Calculated properties

With DFT-LDA, we obtain for polar orthorhombic (Pca21) ZrO2 with Y on 3.12% of the cation sites and H on 1.56% of the anion sites (stress-free, one quasi-random Zr31YO63H cell, lowest unconstrained path found for polarization reversal in 32 formula units) (remark: not checked against measurements; its saddle is one of uniform reversal) a polarisation switching barrier of 33.2 meV per formula unit.

With DFT-LDA, we obtain for Hf0.5Zr0.5O2:(Ge,Ti) in the polar Pca2₁ phase, on 3.12% and 3.12% of cation sites respectively (at zero stress, one Hf15Zr15GeTiO64 SQS realization, spatially uniform switching, roles of polar and spacer layers exchanged) (remark: not checked against measurements; the band's highest image may be no saddle; another path to the same state is lower) a polarisation switching barrier of 107.9 meV per formula unit.

With r2SCAN+rVV10, we obtain for wurtzite GaN with Zn on 16.7% of the cation sites and Hf on 16.7% of the cation sites ((0001) film at -2% biaxial strain, one quasi-random Ga32Zn8Hf8N48 cell, lowest unconstrained path found for polarization reversal in 48 formula units) (remark: not checked against measurements) a polarisation switching barrier of 105.8 meV per formula unit.

With DFT-LDA, we obtain for non-centrosymmetric orthorhombic Pca21 ZrO2 with S on 3.12% of the anion positions (stress-free Zr32O62S2 supercell, lowest-barrier unconstrained polarization reversal pathway found in 32 f.u.) (remark: not checked against measurements) a polarisation switching barrier of 31.6 meV per formula unit.

Calculations on Hf0.5Zr0.5O2:(Sc,V) in the polar Pca2₁ phase, on 9.38% and 9.38% of cation sites respectively (zero stress, one Hf13Zr13Sc3V3O64 SQS supercell, coherent switching, oxygen moving across the cation planes, Pbcm pathway) with DFT (PBEsol) (remark: not checked against measurements) yield a polarisation switching barrier of 114.2 meV per formula unit, an energy difference between the reversed and initial states at fixed dopant positions of 3.7 meV per formula unit and a spontaneous polarisation along c, taken as half the switched charge of 76.3 μC/cm².

With DFT (r2SCAN), we obtain for wz-ZnO with a cation-site Cd concentration of 8.33% ((0001) film, -2% biaxial strain, Zn44Cd4O48 SQS cell, homogeneous polarization switching via the h-BN-like structure) (remark: not checked against measurements) a polarisation switching barrier of 334.3 meV per formula unit, an energy difference between the reversed and initial states at fixed dopant positions of 0.0 meV per formula unit and a spontaneous polarisation along c, taken as half the switched charge of 91.6 μC/cm².

With DFT (PBEsol), we obtain for wurtzite GaN alloyed with Zn and Ge at 8.33% and 8.33% of the cation sites, respectively (zero stress, single Ga40Zn4Ge4N48 SQS, lowest-energy unconstrained switching path found, 48 f.u. reversed) (remark: not checked against measurements) a polarisation switching barrier of 106.7 meV per formula unit.

With DFT (PBEsol), we obtain for wz-ZnO with a cation-site Co concentration of 4.17% (zero pressure, single Zn46Co2O48 SQS realization, uniform (no nucleation or domain walls) switching through the layered hexagonal structure) (remark: not checked against measurements; a structure has almost no gap, so the k-mesh may be too coarse) a polarisation switching barrier of 121.8 meV per formula unit and an energy difference between the reversed and initial states at fixed dopant positions of 0.0 meV per formula unit.

Calculations on Al,H-codoped polar orthorhombic Hf0.5Zr0.5O2 (Pca2₁) with Al on 6.25% of cation sites and H on 3.12% of anion sites (fully relaxed, one Hf15Zr15Al2O62H2 SQS, uniform switching through the tetragonal P4_2/nmc structure) with HSE06 on r2SCAN+rVV10 geometries (remark: not checked against measurements) yield a polarisation switching barrier of 47.5 meV per formula unit.

With DFT (PBEsol), we obtain for wurtzite AlN alloyed with Li and Si at 8.33% and 16.7% of the cation sites, respectively (zero stress, single Al36Si8Li4N48 SQS, lowest-energy unconstrained switching path found, 48 f.u. reversed) (remark: not checked against measurements) a polarisation switching barrier of 89.0 meV per formula unit.

Calculations on polar orthorhombic (Pca21) HfO2 with Sc on 6.25% of the cation sites and compensating vacancies on 1.56% of the O sites ((001) film at -1% biaxial strain, one quasi-random Hf30Sc2O63 cell, lowest unconstrained path found for polarization reversal in 32 formula units) with DFT (PBEsol) (remark: not checked against measurements; the path passes a structure below both polar states) yield a polarisation switching barrier of 29.1 meV per formula unit.

Calculations on wurtzite AlN alloyed with Mg and Sn at 8.33% and 8.33% of the cation sites, respectively (zero stress, single Al40Mg4Sn4N48 SQS, lowest-energy unconstrained switching path found, 48 f.u. reversed) with DFT (PBEsol) (remark: not checked against measurements) yield a polarisation switching barrier of 84.1 meV per formula unit.

With r2SCAN+rVV10, we obtain for Zn0.67Mg0.33O:S (wurtzite, 4.17% of anion sites substituted) (zero pressure, single Zn32Mg16O46S2 SQS realization, uniform (no nucleation or domain walls) switching through the layered hexagonal structure) (remark: not checked against measurements) a polarisation switching barrier of 69.1 meV per formula unit, an energy difference between the reversed and initial states at fixed dopant positions of 8.2 meV per formula unit and a spontaneous polarisation along c, taken as half the switched charge of 80.6 μC/cm².

Calculations on polar orthorhombic (Pca21) Hf0.5Zr0.5O2 with La on 3.12% of the cation sites and P on 3.12% of the cation sites (stress-free, one quasi-random Hf15Zr15LaPO64 cell, uniform polarization reversal through the tetragonal structure) with HSE06 on r2SCAN+rVV10 geometries (remark: not checked against measurements) yield a polarisation switching barrier of 28.9 meV per formula unit.

Calculations on wurtzite AlN alloyed with Ga and Lu at 16.7% and 16.7% of the cation sites, respectively (zero stress, single Al32Ga8Lu8N48 SQS, lowest-energy unconstrained switching path found, 48 f.u. reversed) with DFT (PBEsol) (remark: not checked against measurements) yield a polarisation switching barrier of 72.9 meV per formula unit.

Calculations on HfO2:Y (Pca2₁, 12.5% cation-site substitution, 3.12% of O sites vacant for charge balance) ((001) film, equibiaxial strain 0%, one SQS realization (Hf28Y4O62), lowest unconstrained path found for polarization switching in 32 f.u.) with HSE06 on r2SCAN+rVV10 geometries (remark: not checked against measurements; its saddle is one of uniform reversal) yield a polarisation switching barrier of 34.8 meV per formula unit.

Calculations on ZrO2:(Y,W) in the polar Pca2₁ phase, on 6.25% and 3.12% of cation sites respectively (zero stress, single Zr29Y2WO64 SQS, lowest-energy unconstrained switching path found, 32 f.u. reversed) with r2SCAN+rVV10 (remark: not checked against measurements) yield a polarisation switching barrier of 23.5 meV per formula unit.

With r2SCAN+rVV10, we obtain for w-Al0.75Sc0.25N with 6.25% Hf and 2.08% compensating vacancies on the cation sublattice ((0001) film, 0% biaxial strain, Al32Sc12Hf3N48 SQS cell, homogeneous polarization switching via the h-BN-like structure) (remark: not checked against measurements) a polarisation switching barrier of 198.6 meV per formula unit, an energy difference between the reversed and initial states at fixed dopant positions of 9.5 meV per formula unit and a spontaneous polarisation along c, taken as half the switched charge of 101.8 μC/cm².

With HSE06 on r2SCAN+rVV10 geometries, we obtain for polar orthorhombic (Pca21) ZrO2 with Sn on 6.25% of the cation sites ((001) film at -2% biaxial strain, one quasi-random Zr30Sn2O64 cell, uniform polarization reversal through the tetragonal structure) (remark: not checked against measurements) a polarisation switching barrier of 41.1 meV per formula unit.

Calculations on Pca2₁ Hf0.5Zr0.5O2 ((101) film, equibiaxial strain 0%, one SQS realization (Hf16Zr16O64), lowest unconstrained path found for polarization switching in 32 f.u.) with HSE06 on r2SCAN+rVV10 geometries (remark: not checked against measurements) yield a polarisation switching barrier of 67.3 meV per formula unit.

With r2SCAN+rVV10, we obtain for ZrO2:La (Pca2₁, 6.25% cation-site substitution, 1.56% of O sites vacant for charge balance) ((001) film with ε_xx = ε_yy = +2% in the film plane, one Zr30La2O63 SQS supercell, all polar units switched together via the tetragonal phase) (remark: not checked against measurements) a polarisation switching barrier of 36.4 meV per formula unit, an energy difference between the reversed and initial states at fixed dopant positions of 33.7 meV per formula unit and a spontaneous polarisation along c, taken as half the switched charge of 35.3 μC/cm².

With DFT-LDA, we obtain for wurtzite AlN alloyed with Zn and Hf at 8.33% and 8.33% of the cation sites, respectively ((0001) film, equibiaxial strain -3%, one SQS realization (Al40Zn4Hf4N48), lowest unconstrained path found for polarization switching in 48 f.u.) (remark: not checked against measurements) a polarisation switching barrier of 100.2 meV per formula unit.

Calculations on polar orthorhombic (Pca21) HfO2 with Nd on 6.25% of the cation sites and compensating vacancies on 1.56% of the O sites ((001) film at 0% biaxial strain, one quasi-random Hf30Nd2O63 cell, lowest unconstrained path found for polarization reversal in 32 formula units) with DFT (PBEsol) (remark: not checked against measurements) yield a polarisation switching barrier of 30.1 meV per formula unit.

Calculations on wz-ZnO with a cation-site Ca concentration of 25% ((0001) film, -2% biaxial strain, Zn36Ca12O48 SQS cell, homogeneous polarization switching via the h-BN-like structure) with HSE06 on r2SCAN+rVV10 geometries (remark: not checked against measurements) yield a polarisation switching barrier of 278.5 meV per formula unit.